[LDA] CrMoC2 (R-3m), ε_biax = +1% in the (0001) plane: near-Fermi-level density of states (DOS, window half-width ≈ 0.2 eV) = 0.505 states/eV per atom, mean Fermi speed = 3.804 10⁵ m/s, spin polarization P close to the Fermi level = 26.27 %, highest spin magnetic moment among all atomic sites = 1.943 μ_B
[PBE] Ta (Im-3m): near-Fermi-level density of states (DOS, window half-width ≈ 0.2 eV) = 1.352 states/eV per atom, mean Fermi speed = 5.880 10⁵ m/s, Voigt–Reuss–Hill shear modulus = 65.26 GPa, Young's modulus (Voigt–Reuss–Hill average) = 176.2 GPa, C11 = 263.9 GPa, C12 = 160.7 GPa; vs expt.: shear modulus 70 GPa, Young's modulus 186 GPa (body-centered cubic, 298 K), C11 267 GPa (bcc), C12 154.5 GPa (bcc, 298 K)
[LDA] NaAu2 (Fd-3m): near-Fermi-level density of states (DOS, window half-width ≈ 0.2 eV) = 0.244 states/eV per atom
[LDA] Cr2OSe (P-4m2) (remark: not the ground state): near-Fermi-level density of states (DOS, window half-width ≈ 0.2 eV) = 0.567 states/eV per atom, mean Fermi speed = 1.761 10⁵ m/s, spin polarization P close to the Fermi level = 39.62 %, highest spin magnetic moment among all atomic sites = 2.137 μ_B
[PBE+SOC] Nb2AsP (Imm2), ε_biax = +1% in the (100) plane: near-Fermi-level density of states (DOS, window half-width ≈ 0.2 eV) = 0.180 states/eV per atom
[SCAN] ZrRu3C (Pm-3m), sheared by +1.5% between the [001] and [110] axes: near-Fermi-level density of states (DOS, window half-width ≈ 0.2 eV) = 0.269 states/eV per atom, strain-induced change in total energy = 1.528 meV/atom, shear stress = 2.317 GPa
[LDA] PbZnTe2 (R-3m), constrained to the CdZnTe2 lattice: near-Fermi-level density of states (DOS, window half-width ≈ 0.2 eV) = 0.266 states/eV per atom, mean Fermi speed = 7.720 10⁵ m/s
[PBEsol] CoCu (P-3m1): near-Fermi-level density of states (DOS, window half-width ≈ 0.2 eV) = 0.526 states/eV per atom, mean Fermi speed = 4.956 10⁵ m/s, spin polarization P close to the Fermi level = -39.90 %, highest spin magnetic moment among all atomic sites = 1.725 μ_B